Calculated properties

Sr₂TiRuO₆ in I4/m, (100) biaxial strain, ε = -0.5%; MACE-MPA-0 (machine-learned potential); E_strained − E_unstrained 0.508 meV atom⁻¹; mean in-plane stress (negative in compression) -1.276 GPa